Calculated properties

Si0.5Ge0.5(100)-(2×1), with one Cl on each dimer atom, etch step H(g) → H (on the site's own Ge), with the surface's Ge-Si and Ge-Cl parted, and Si-Cl formed (the first reaction of H• near the Ge-Si back bond of (*Si)GeCl3; once the site has reacted with 2 Cl2), at a site where one Ge atom starts bonded to Cl at 2.17, Cl at 2.17, Cl at 2.17, Si at 2.52 Å, 1.22 nm² cell / RPBE//r2SCAN+rVV10 (remark: not checked against measurements; includes the strain of a crowded layer; one random arrangement of the alloy; the path was followed in a higher electronic state) / ΔE from the separated reactants to the product -1.70 eV
amorphous In-Zn oxide (In:Zn = 5:1), O atom (bonded to 3 In and 1 Zn; 3.11 Å from the defect) at an O vacancy holding one H (charge +1; as H on metal; the missing O was bonded to 3 In; nearest metals In at 1.9 Å, In at 2.0 Å, In at 2.1 Å, Zn at 3.5 Å and In at 3.5 Å) / LAK on r2SCAN geometries (remark: such values missed their lab check; a learned potential made the glass) / nuclear quadrupole coupling constant C_Q of ¹⁷O 1.00 MHz